First-principles data

Calculations on Ca2LaAg2Al7 in R-3m, #166 with DFT (r2SCAN) yield a formation enthalpy of -0.39 eV/atom.
Calculations on gamma2-Mn5Al8 with MACE-MPA-0 (machine-learned potential) yield a formation enthalpy of -0.24 eV/atom. In experiments on it, the formation enthalpy is -40.8 kcal/mol (298 K).
With SCAN+rVV10, we obtain for Rh2AgSi in P4/mmm, #123 (remark: doubtful: it includes the strain energy of another functional's geometry) a formation enthalpy of -0.53 eV/atom.
Calculations on Nb5SiAs2 in I4/mcm, #140 with DFT-PBEsol yield a formation enthalpy of -0.69 eV/atom.
With rev-vdW-DF2, we obtain for TaW3GeSi7 in P4mm, #99 (remark: doubtful: it includes the strain energy of another functional's geometry) a formation enthalpy of -0.18 eV/atom.
Calculations on Sc2SiGeO7 in P2_1, #4 with SevenNet-0 (machine-learned potential) yield a formation enthalpy of -2.88 eV/atom.
Calculations on BaSr3S4 in P4/mmm, #123 with DFT (r2SCAN) yield a formation enthalpy of -2.46 eV/atom.
With optPBE-vdW, we obtain for Ta6Mo5Co in Immm (remark: doubtful: it includes the strain energy of another functional's geometry) a formation enthalpy of -0.18 eV/atom.
Calculations on K2Li2SnTe4 in Fmm2, #42 with DFT (LDA) (remark: doubtful: it includes the strain energy of another functional's geometry) yield a formation enthalpy of -0.83 eV/atom.
Calculations on a sheet of RhSb3S8 in R-3m (1 layer) with rev-vdW-DF2 yield a formation enthalpy of -0.26 eV/atom.
With HSE06+D3(BJ), we obtain for a sheet of TiSe2 in P63/mmc (1 layer) (remark: doubtful: it includes the strain energy of another functional's geometry) a formation enthalpy of -1.11 eV/atom.
Calculations on In2AlP3 in Cm, #8 with PET-OMat-S+D3(BJ) (machine-learned potential) yield a formation enthalpy of -0.31 eV/atom.
With HSE06+D3(BJ), we obtain for HfNb2Se6 in C2/m, #12 (remark: doubtful: it includes the strain energy of another functional's geometry) a formation enthalpy of -1.07 eV/atom.
Calculations on Ca2Y4AlGaO2 in I4/mmm, #139 with DFT-PBEsol yield a formation enthalpy of -1.45 eV/atom.
With MS1, we obtain for SrAu2Sn2 in P21/m (remark: doubtful: it includes the strain energy of another functional's geometry) a formation enthalpy of -0.69 eV/atom.
With DFT-PBEsol, we obtain for Ga7Al3 in C2/m, #12 a formation enthalpy of 0.02 eV/atom.